Computed values

Crystal & Symmetry & System & Functional & Remark & Result & experiment \\
\hline
amorphous W64B20N16 with one added Ru atom & - & geometry-optimized from the largest cavities, site average & PBEsol on r2SCAN geometries & not checked against measurements; a learned potential made the glass & E_sol vs. bulk Ru 0.50 eV & - \\
gaseous AlMe2(OEt) & - & name: ethoxodimethylaluminium & B2GP-PLYP-D3(BJ)//ωB97X-D3(BJ) & not checked against measurements & first vertical ionization energy 9.72 eV; adiabatic ionisation potential (AIP) 8.92 eV & - \\
diamond cubic Si & Fd-3m & Zn on Si's site next to Zn on Si's site, charge 0, spin 1, about D3d symmetry, nucleus: Si with 4 Si at 2.36 Å, 4.42 Å from the atom with the most spin, mean of 6 alike & PBEsol on HSE06 geometries & the ground state is unsure; probably depends on the cell's size & net spin within the atom's Voronoi cell 0.003 electrons & - \\
orthorhombic ZrSi2(111) slab & Cmcm & outer planes as cut: Zr/Zr/Si/Si2 at depths of 0.0/0.7/0.9/1.7 Å, axes: 3.7 × 14.8 × 3.7 Å & optB88-vdW//rev-vdW-DF2 & not checked against measurements & work function φ 3.25 eV & ZrSi2 (Cmcm): work function = 3.95 eV \\
gas-phase dissociative ionization e⁻ + Ta(NtBu)H2 → Ta(NtBu)H⁺ + H + 2 e⁻ & - & - & B2GP-PLYP-D3(BJ)//ωB97X-D3(BJ) & not checked against measurements & thermochemical reaction threshold ΔE(0 K) 9.68 eV & - \\
amorphous In-Ga-Zn oxide (In:Ga:Zn = 5:1:3) & - & O atom (bonded to 1 In, 1 Ga and 2 Zn; 3.91 Å from the defect) at interstitial H (charge +1; as a hydroxyl; nearest metals Zn at 2.2 Å, Ga at 2.4 Å, In at 2.5 Å, In at 2.8 Å and In at 2.9 Å) & LAK on r2SCAN geometries & such values missed their lab check; a learned potential made the glass & ¹⁷O NMR quadrupolar coupling parameter C_Q 4.21 MHz & - \\
wurtzite GaN & P63mc & K on Ga's site, charge -2 & r2SCAN meta-GGA & - & on-site spring constant k_min of potassium in the most compliant direction 10.0 eV/Å²; intermediate principal value of the onsite force-constant tensor Φ_ii of the potassium atom 10.0 eV/Å²; on-site force constant of K along the stiffest direction 10.5 eV/Å² & - \\
second transition state in the aqueous cleavage of the Si-F bond of Si(OSiH3)2(OH)-F (a cluster model of fluorinated SiO2) by acid hydrolysis with H3O⁺ & - & 3 further explicit waters, etchant at 1 mol/L, associative path; at this point: Si-F breaks and H transfer & ωB97M-V/SMD//B3LYP-D4 & - & WBI of the Si–F bond to the leaving group 0.21; intrinsic atomic orbital (IAO) charge on the Si center 1.93 e; q_IAO(leaving F) -0.53 e & - \\
bixbyite In2O3 & Ia-3 & Zn on In's site next to a vacancy of O, charge +1, on the In site with 6 O at 2.13 to 2.23 Å, atom: In with 5 O at 2.09 to 2.15 Å, 2.4 Å from the defect & r2SCAN ΔSCF & such values missed their lab check, which had only other elements & In 3d binding energy shift with respect to the corresponding site in the pristine bulk 0.81 eV; In 3d core-level binding energy shift relative to the average over In sites in the perfect crystal 0.78 eV; initial-state contribution to the In 3d core-level shift relative to the same site in the perfect crystal 0.88 eV; ΔE_B(In 3d) due to final-state effects (vs. the same site in the pristine host) -0.07 eV & - \\
β-Si3N4(10-10), surface coverage 4.5 NH2 nm⁻² and 4.5 NH nm⁻² & - & reaction NH2* + HCOOH → O2CH* + NH3 (surface group's replacement), in-plane supercell area 1.32 nm² & r2SCAN+rVV10 & - & zero-point energy correction to the activation energy from the adsorbed state 0.08 eV; zero-point vibrational contribution to the energy of the activated complex, relative to the separated reactants 0.07 eV; ZPE shift of the initial-state adsorption energy (before reaction) -0.01 eV; change in zero-point energy from the separated reactants to the separated products -0.06 eV & - \\
N on O's site in amorphous InGaZnO4 of low density (5.53 g/cm³) & - & at an O site originally bonded to Zn at 1.84 Å, Zn at 1.87 Å, In at 2.11 Å & DD-PBE0 & a learned potential made the glass; not checked against measurements, and a related check on crystals missed; a single hole may be bound too weakly; one site in one model; may include the glass's own relaxation & correlation energy U 0.02 eV & - \\
aqueous half-reaction [Cu(C7H3NO4)(H2O)2] + e⁻ ⇌ [Cu(C7H3NO4)(H2O)2]⁻ & - & ligand, in any protonation state: dipicolinate & PBE0-D3(BJ)/SMD//B3LYP-D4 with 12 explicit outer waters & the method's mean absolute error on like measurements is 0.19 V & standard reduction potential on the SHE scale -0.07 V & - \\
gas-phase dissociative ionization e⁻ + PCl2(SMe) → PCl(SMe) + Cl⁺ + 2 e⁻ & - & - & CCSD(T)//ωB97X-D3(BJ) & not checked against measurements & thermochemical reaction threshold ΔE(0 K) 16.17 eV & - \\
bare Mo(110) & - & surface Mo atom (bonded to 10 Mo, and to C and Pt of the adsorbate; 0.1 Å above the adsorbate-free surface's top heavy atom; one of 2 alike) beside the adsorbed product of the step Pt(MeCp)Me3 → Pt(MeCp)Me2* + Me*, coverage 0.89 per nm² & r2SCAN ΔSCF on r2SCAN+rVV10 geometries & its lab check passed, but had no case like this; the product may have lower forms & Mo 3d5/2 core-level binding energy (CLBE, Fermi-level reference, aligned to one measured peak) 227.88 eV; ΔE_B(Mo 3d5/2) relative to the substrate line -0.02 eV; initial-state contribution to the Mo 3d5/2 core-level shift relative to the substrate peak 0.05 eV; Mo 3d5/2 XPS shift due to final-state effects, measured from the substrate's own peak -0.07 eV & - \\
α-cristobalite SiO2(101) with 4.9 single silanols per nm² & - & etch step (*O)3Si(OCH3) + H2O(g) → (*O)2Si(OCH3)(OH) + *OH (H2O breaking the Si-O back bond), 1.63 nm² cell & r2SCAN+rVV10 & - & theoretical electronic band gap of the thin slab prior to the step, with surface states included 6.26 eV; theoretical thin-slab bandgap (transition state, surface states included) 6.14 eV; theoretical post-reaction thin-slab bandgap (products adsorbed, surface states included) 6.28 eV & - \\
TiO2 (anatase, (101) surface, no adsorbates) & - & ordered monolayer of the carboxylic acid C3H6O2 (R-COOH → RCOO* + H*, R = ethyl, H* on a surface anion), molecules packed at 5.17 per nm², 2 to a cell & BEEF-vdW on rev-vdW-DF2 geometries & this kind of calculation missed its lab check; such changes were mostly too negative; protons moved, so the layer isn't quite the equation's product & work function shift ΔΦ on coating (vacuum-level step, excluding band bending) -1.66 eV & - \\
clean (0001) surface of ruthenium & - & reaction CH3O3S* → CH3O2S* + O* at a full inhibitor layer of methanesulfonic acid (bound by MeSO3H → CH3SO3* + ½ H2; 5.7 per nm²), in-plane cell area 1.57 nm² & RPBE//r2SCAN+rVV10 & r2SCAN+rVV10 missed its lab check on layers' densities and losses; the products may lie far above their lowest places & energy of reaction to the adsorbed products 1.35 eV & - \\
surface reaction AlI(ads) + H(ads) → Al(ads) + HI(ads) on Al/Sc-terminated Al3Sc(111) & - & - & rev-vdW-DF2 & this method puts whole depositions too far uphill & surface reaction energy ΔE, each adsorbate in its own cell 1.57 eV & - \\
vacuum-separated Hf0.5Zr0.5O2 (112) slab containing 8 cation planes and constructed from the tetragonal structure (space group P42/nmc) & - & hkl for a 3.6 × 3.6 × 5.2 Å cell, Hf/Zr planes alternating, +3 O (peroxide) per face per 37 Å² & LDA on r2SCAN+rVV10 geometries & not checked against measurements; it may have no barrier to the lower form; rough, as the bare film leaves this phase; only metastable & energy to add oxygen from O2 to the adsorbate-free film as peroxide, per added atom (negative if downhill) 0.098 eV & - \\
the intermediate in the aqueous cleavage of the Si-Si bond of Si(OH)3-SiH3 (a cluster model of silicon) by HF2⁻ & - & no further explicit waters, etchant at 1 mol/L, associative path; at this point: adduct & ωB97M-V/SMD//B3LYP-D4 & - & Wiberg index of the scissile Si–Si bond to the leaving group 0.86; intrinsic atomic orbital (IAO) charge on the Si center 1.58 e; q_IAO(leaving Si) 0.24 e; Wiberg bond order (WBO) of the new silicon–fluorine bond 0.44 & - \\
gas-phase reaction TaCpCl4 → TaCl4 + Cp & - & - & a collision-limit estimate on CCSD(T)//PBE0-D3(BJ) & not checked against measurements & upper limit of log10 k∞ (k∞ in s⁻¹) at 200 °C -9.9; upper limit of log10 k∞ (k∞ in s⁻¹) at 300 °C -4.5; upper limit of log10 k∞ (k∞ in s⁻¹) at 400 °C -0.7 & - \\
abstraction reaction Al(C2H5)3 + CH3 → Al(CH3CH)(C2H5)2 + CH4 in the gas phase & - & - & transition-state theory with Eckart tunneling on PBE0-D3(BJ)//ωB97X-D3(BJ) & - & decadic logarithm of the reaction rate constant in cm³ per molecule per second at 100 °C in the high-pressure limit -14.9; decadic logarithm of the reaction rate constant in cm³ per molecule per second at 200 °C in the high-pressure limit -14.5; decadic logarithm of the reaction rate constant in cm³ per molecule per second at 300 °C in the high-pressure limit -14.1; decadic logarithm of the reaction rate constant in cm³ per molecule per second at 400 °C in the high-pressure limit -13.8 & - \\
thermal ALD of CoAl on Al/Co-terminated CoAl(110) from Co2(CO)8, then Al(C2H5)3 & - & doses: 10 Pa for 2 s then 100 Pa for 10 s, with 5 s purges & a mean-field microkinetic model on rev-vdW-DF2 (worse than guessing on published processes) & this model missed its lab check; growth from the precursor alone may be false; the model has no sink for the precursor's carbon, so any that stays limits growth; by-products leave only because the model's crowding weakens their binding; unlimited, CVD-like growth from an endless supply of gas, off the film's composition, with solid C favoured & net number of Al atoms deposited per unit area per cycle at 400 °C 36000 atoms/nm²; net number of Co atoms deposited per unit area per cycle at 400 °C 160000 atoms/nm² & - \\
amorphous In-Zn oxide (In:Zn = 5:1) & - & O atom (bonded to 3 In and 1 Zn; 2.85 Å from the defect) at an O vacancy holding one H (charge +1; as H on metal; the missing O was bonded to 3 In and 1 Zn; nearest metals In at 2.0 Å, Zn at 2.5 Å, In at 2.6 Å, In at 2.8 Å and In at 3.0 Å) & r2SCAN meta-GGA & such values missed their lab check; a learned potential made the glass & ¹⁷O NMR quadrupolar coupling parameter C_Q 1.14 MHz; asymmetry η_Q of the quadrupole coupling tensor 0.73 & - \\